First-principles data

| Crystal | Space group | Case | Method | Remark | Result |
|---|---|---|---|---|---|
| AuCoCuSn3 | P-3m1 | (10-10)-oriented surface, slab thickness = 7.0 Å | r²SCAN | - | work function 4.31 eV |
| Sc8Se | P-62m | neutral Vac(Sc) (12-fold site), Se-rich case, periodic cell with 27 atoms | HSE | doubtful: it includes the strain energy of another functional's geometry | energy of formation 1.37 eV |
| In2Rh | Fm-3m | (111)-oriented surface, slab thickness = 14.5 Å | LDA+SOC | - | work function 4.33 eV |
| PbPd2Sc2 | P4/mbm | Al(Pb), on 1 of 6 sublattice sites | GGA-PBEsol | - | DOS within ~0.4 eV of EF 0.557 states/eV per atom |
| Be3N2 | - | (10-10) film, about 7 Å thick, with Mn for the outermost Be | GGA-PBEsol | - | DOS within ~0.2 eV of EF 0.325 states/eV per atom; spin polarization P close to the Fermi level -63.17 %; maximum site-projected spin moment 2.293 μ_B |
| Ga2BAs2Sb | Imm2 | - | HSE | - | theoretical E_gap 1.29 eV |
| theta-TaN | P-6m2 | Sc substituting for Ta, 1 in 18 | r²SCAN | - | energy of substitution 0.17 eV |
| MnAu3 | P63/mmc | (0001) surface, 9.4 Å film | optPBE-vdW | not the ground state | theoretical E_gap 0.00 eV |
| Mo3Nb2 | R-3m | neutral Vac(Mo) (next to 2 Mo and 6 Nb), Nb-rich case, periodic cell with 35 atoms | r²SCAN | - | energy of formation 3.22 eV |
| La4Sb2Sn | I-42d | - | r2SCAN+SOC | - | DOS within ~0.4 eV of EF 0.867 states/eV per atom |
| AgHS | Aem2 | free-standing 2D crystal, number of layers: 2 | G0W0+BSE | - | binding energy of the lowest zero-momentum exciton 0.635 eV; first bright exciton energy EX 2.952 eV |
| Al4As3GaP2 | I-4m2 | neutral Vac(As) (site 2 of 2), 50 atoms per supercell, pure elements as reference | PET-OMat-S+D3(BJ) (machine-learned potential) | - | energy of formation 3.49 eV |